formula, system, theory, remark, result
"crystalline WC electrode on a-ZrO2, interfacial oxygen 2 nm⁻²", -, r2SCAN, a learned potential made the glass; this method failed its lab check, effective work function of the metal on the dielectric 4.662 eV
In0.6875Ga0.3125As0.625P0.375/InP heterojunction on a (001) InP substrate, -, HSE06 + spin-orbit coupling, -, conduction band discontinuity ΔE_c (positive if higher in InP) 0.238 eV; valence band discontinuity ΔE_v (positive if higher in In0.6875Ga0.3125As0.625P0.375) 0.309 eV; calculated band gap E_g of In0.6875Ga0.3125As0.625P0.375 0.836 eV; calculated band gap E_g of InP 1.384 eV
F-43m GaSb(110) on I41/amd ZrSiO4(100), -, r2SCAN+rVV10, -, interface separation energy 0.69 J/m²; closest atomic contact across the interface 2.04 Å; interface dipole potential step ΔV 0.18 eV
orthorhombic AlGaN2 (110) [wurtzite (10-10)]/GaSe (0001) [P63/mmc] interface, -, r2SCAN+rVV10 with HSE06 band edges, -, valence band discontinuity ΔE_v (positive if higher in AlGaN2) -1.05 eV; conduction band discontinuity ΔE_c (positive if higher in AlGaN2) 1.55 eV
tetragonal BaMoO4 (101)/hexagonal Si3N4 (11-20) interface, -, r2SCAN+rVV10 with HSE06 band edges, -, valence band discontinuity ΔE_v (positive if higher in BaMoO4) -2.81 eV; conduction band discontinuity ΔE_c (positive if higher in BaMoO4) -3.08 eV
In0.375Al0.625As0.125P0.875/AlAs heterojunction on a (001) Al0.125Ga0.875As substrate, -, HSE06 + spin-orbit coupling, -, conduction band discontinuity ΔE_c (positive if higher in AlAs) 0.040 eV; valence band discontinuity ΔE_v (positive if higher in In0.375Al0.625As0.125P0.875) -0.177 eV; calculated band gap E_g of In0.375Al0.625As0.125P0.875 2.111 eV; calculated band gap E_g of AlAs 1.974 eV
hexagonal MnBi (10-10) on a cubic Si (110) substrate, -, r2SCAN+rVV10, -, closest atomic contact across the interface 2.52 Å; interface dipole potential step ΔV -0.55 eV
tetragonal MgF2 (110) on a cubic CoSi2 (110) substrate, -, r2SCAN+rVV10, this method missed its lab check, bulk static ε_r of the film material along the surface normal 5.29; clamped-ion bulk permittivity of the film material in the film thickness direction 1.96
substitutional In on the Si site at the ZrSi(001)/Si(111) interface, areal density 1.95 × 10¹⁴ cm⁻², HSE06, the contact is strongly strained; an idealized interface; the same calculation in r2SCAN failed its lab check, "E(Si site, interior of Si) − E(main interface site) 1.08 eV; energy for Si-site substitution in the third atomic layer of Si with respect to the main interfacial site 0.67 eV; substitutional impurity energy in the second atomic plane of silicon, referenced to the principal interface site 0.00 eV; substitutional impurity energy on the silicon site in the bulk region of ZrSi, referenced to the principal interface site 1.54 eV"
GaSb (001)/PtIn2 interface, -, r2SCAN, -, interface energy per unit area 0.58 J/m²
cubic CoSi (110) on a monoclinic Cu2GeSe3 (010) substrate, -, r2SCAN+rVV10, -, closest atomic contact across the interface 2.25 Å; interface dipole potential step ΔV 0.36 eV
cubic CdTe (110)/hexagonal Na3Sb (0001) interface, -, r2SCAN+rVV10 with HSE06 band edges, -, valence band discontinuity ΔE_v (positive if higher in CdTe) -0.79 eV; conduction band discontinuity ΔE_c (positive if higher in CdTe) -0.38 eV
orthorhombic IrSi (010)/pyrite-type PtAs2 (110) stack, -, r2SCAN+rVV10 with HSE06 band edges, this method failed a lab check: a barrier's change between two metals on one substrate, electron Schottky barrier 0.29 eV
CdTe (110)/Cu interface, -, r2SCAN, -, interface energy per unit area 1.05 J/m²
orthorhombic MgGeN2 (100)/trigonal MgAl2C2 (10-11) interface, -, r2SCAN+rVV10 with HSE06 band edges, -, valence band discontinuity ΔE_v (positive if higher in MgGeN2) -1.10 eV; conduction band discontinuity ΔE_c (positive if higher in MgGeN2) 0.54 eV
orthorhombic YCuS2 (100) on a δ-ZnCl2 (010) substrate, -, r2SCAN+rVV10, -, interface separation energy 0.80 J/m²; closest atomic contact across the interface 2.24 Å; interface dipole potential step ΔV -0.89 eV